{"compound": "barium manganese selenide (BaMnSe2)", "space_group": "#166", "system": "under 6 GPa", "method": "DFT-PBE", "remark": "doubtful", "electronic density of states near the Fermi level (within about 0.2 eV) [states/eV per atom]": 0.104, "spin polarization near the Fermi level [%]": 27.08}
{"compound": "niobium bismuth iodide (NbBiI)", "space_group": "#156", "method": "DFT-r2SCAN", "electronic density of states near the Fermi level (within about 0.2 eV) [states/eV per atom]": 1.019, "mean magnitude of the group velocity on the Fermi surface [10⁵ m/s]": 2.891}
{"compound": "BaSnNb2O6", "space_group": "P4/mmm", "system": "-1% biaxial strain in the (001) plane", "method": "DFT-PBE", "electronic density of states near the Fermi level (within about 0.2 eV) [states/eV per atom]": 0.309}
{"compound": "Ni2Cu3Ag3 intermetallic", "space_group": "#187", "method": "DFT-PBE", "electronic density of states near the Fermi level (within about 0.2 eV) [states/eV per atom]": 0.506}
{"compound": "monoclinic WP2", "method": "r2SCAN+SOC", "electronic density of states near the Fermi level (within about 0.2 eV) [states/eV per atom]": 0.265}
{"compound": "Ti3AlC", "space_group": "Pm-3m", "method": "DFT (LDA)", "electronic density of states near the Fermi level (within about 0.2 eV) [states/eV per atom]": 0.612}
{"compound": "TiIrO4", "space_group": "I-4m2", "method": "DFT-PBE", "electronic density of states near the Fermi level (within about 0.2 eV) [states/eV per atom]": 0.600}
{"compound": "iron cobalt nickel boride (FeCo2NiB2)", "space_group": "#42", "system": "(100) biaxial strain, ε∥ = -3%, ε⊥ = 0", "method": "DFT-PBEsol", "electronic density of states near the Fermi level (within about 0.2 eV) [states/eV per atom]": 0.936, "spin polarization near the Fermi level [%]": -46.48, "maximum site-projected spin moment [μ_B]": 1.593, "E_strained − E_unstrained [meV/atom]": 33.86, "avg. in-plane stress (+ = tension) [GPa]": -23.16}